{"compound": "gas-phase reaction Hf(OMe)4(thf) → Hf(OMe)4 + THF", "system": "thf: tetrahydrofuran", "method": "a collision-limit estimate on ωB97M(2)//PBE0-D3(BJ)", "remark": "not checked against measurements", "log10 of the upper-bound first-order rate constant (s⁻¹) in the high-pressure limit at 200 °C": 12.2}
{"compound": "gas-phase reaction YCl2(OMe) → YCl2 + OMe", "method": "a collision-limit estimate on CCSD(T)//PBE0-D3(BJ)", "remark": "not checked against measurements", "log10 of the upper-bound first-order rate constant (s⁻¹) in the high-pressure limit at 200 °C": -37.4, "log10 of the upper-bound first-order rate constant (s⁻¹) in the high-pressure limit at 300 °C": -27.8, "log10 of the upper-bound first-order rate constant (s⁻¹) in the high-pressure limit at 400 °C": -21.1}